Compound  Case  Theory  Remark  Incident electron energy at maximum ionization cross section [eV]
gaseous In(OAc)3  name: tris(acetato)indium  binary-encounter-Bethe (BEB) theory on G0W0 levels//ωB97X-D3(BJ)  not checked against measurements  90
gaseous AsMe2(NHMe)  name: dimethyl(methylamino)arsine  binary-encounter-Bethe (BEB) theory on G0W0 levels//ωB97X-D3(BJ)  not checked against measurements  68
gaseous SiH(CF3)  name: hydrido(trifluoromethyl)silicon  binary-encounter-Bethe (BEB) theory on G0W0 levels//ωB97X-D3(BJ)  not checked against measurements  92
gaseous PO2I  name: iododioxophosphorus  binary-encounter-Bethe (BEB) theory on G0W0 levels//ωB97X-D3(BJ)  not checked against measurements  76
gaseous ZnMe2(py)  name: dimethyl(pyridine)zinc  binary-encounter-Bethe (BEB) theory on G0W0 levels//ωB97X-D3(BJ)  not checked against measurements  79
gaseous In(OAc)  name: (acetato)indium  binary-encounter-Bethe (BEB) theory on G0W0 levels//ωB97X-D3(BJ)  not checked against measurements  84
gaseous AlS  name: aluminium monosulfide  binary-encounter-Bethe (BEB) theory on G0W0 levels//ωB97X-D3(BJ)  not checked against measurements  50
gaseous Se(NEt2)(OH)  name: (diethylamido)(hydroxo)selenium  binary-encounter-Bethe (BEB) theory on Hartree-Fock orbitals with an ωB97M-V threshold  not checked against measurements  76